First-principles data

We ran PET-MAD-S 1.6 (machine-learned potential) on Rb3Li3Zn2CdS6 [F222, orthorhombic] and found that its transverse sound velocity v_t of the polycrystalline aggregate is 2.257 km s⁻¹ and its Debye temperature from elastic constants is 263.8 K. We ran EAM (force field) on Ni2Fe2Co2Pd [Pm, monoclinic] and found that its transverse sound velocity v_t of the polycrystalline aggregate is 2.355 km s⁻¹ and its Debye temperature from elastic constants is 346.3 K. When Zr8NbMoGa6 [I-42m, tetragonal] is calculated with DFT (r2SCAN), the transverse sound velocity v_t of the polycrystalline aggregate is 2.630 km s⁻¹ and the Debye temperature from elastic constants is 328.8 K. When Ag21Al2Sn [Immm, orthorhombic] is calculated with MACE-MPA-0 (machine-learned potential), the transverse sound velocity v_t of the polycrystalline aggregate is 1.554 km s⁻¹ and the Debye temperature from elastic constants is 199.0 K. We ran PET-OMat-S (machine-learned potential) on U3RuRh2Sn3 [P-6] and found that its transverse sound velocity v_t of the polycrystalline aggregate is 1.722 km s⁻¹ and its Debye temperature from elastic constants is 209.4 K. When MoWPt2 [C2/m, monoclinic] is calculated with PET-OMAD-S (machine-learned potential), the transverse sound velocity v_t of the polycrystalline aggregate is 2.783 km s⁻¹ and the Debye temperature from elastic constants is 375.3 K. We ran PET-OMat-S (machine-learned potential) on Ru3CuNiAl5 [Pm, monoclinic] and found that its transverse sound velocity v_t of the polycrystalline aggregate is 3.695 km s⁻¹ and its Debye temperature from elastic constants is 517.5 K. When Zr2Ag2In3Sn [Fmmm, orthorhombic] is calculated with PET-OMat-S (machine-learned potential), the transverse sound velocity v_t of the polycrystalline aggregate is 2.204 km s⁻¹ and the Debye temperature from elastic constants is 264.5 K. When Al2Si2S5O [Cm, monoclinic] is calculated with SevenNet-l3i5 (machine-learned potential), the transverse sound velocity v_t of the polycrystalline aggregate is 3.854 km s⁻¹ and the Debye temperature from elastic constants is 487.3 K. When Ca2SiGeO6 [Fm-3m, cubic] is calculated with DFT (LDA), the transverse sound velocity v_t of the polycrystalline aggregate is 5.587 km s⁻¹ and the Debye temperature from elastic constants is 870.5 K. We ran PET-OMat-S (machine-learned potential) on La2CeSn3Bi6 [C2/m, monoclinic] and found that its transverse sound velocity v_t of the polycrystalline aggregate is 1.394 km s⁻¹ and its Debye temperature from elastic constants is 150.2 K. When La2Y2Zn3Ga [R3m, rhombohedral] is calculated with DFT (r2SCAN), the transverse sound velocity v_t of the polycrystalline aggregate is 2.229 km s⁻¹ and the Debye temperature from elastic constants is 253.5 K.